crystal & functional & shortest nearest-neighbor distance across the interface [Å] & interfacial dipole [eV] \\
\hline
film of tetragonal NbPd$_{3}$(001) on cubic SrTiO$_{3}$(100) & r2SCAN+rVV10 & 2.05 & 0.801 \\
film of fcc Au(100) on cubic SrTiO$_{3}$(100) & r2SCAN+rVV10 & 2.47 & 0.731 \\
film of fcc Ag(110) on antiperovskite Sr$_{3}$BiN(110) & r2SCAN+rVV10 & 2.38 & 2.41 \\
Fm-3m Al(111) on R-3c Al2O3(01-12), fit 4 & r2SCAN+rVV10 & 1.90 & 1.14 \\
Fm-3m Pt(100) on Pnma CsPbBr3(010), fit 2 & r2SCAN+rVV10 & 2.48 & 0.361 \\
P-3m1 HfTe2(0001) on F-43m AlAs(111)A, fit 2 & r2SCAN+rVV10 & 2.83 & 0.118 \\
film of hexagonal Hf(0001) on cubic BAs(111)B, coincidence cell 2 & r2SCAN+rVV10 & 2.22 & -0.128 \\
film of rock-salt ThP(100) on cubic GaSb(100), coincidence cell 2 & r2SCAN+rVV10 & 3.13 & -1.26 \\